DFT results

Compound	Space group	System	Method	Surface energy per unit area [J m⁻²]
Ag8Zn3NiSc4F28(1 0 1) surface	P-1	-	r2SCAN	0.51
YPd6Si4	P-6m2	(11-22) surface	r2SCAN	1.43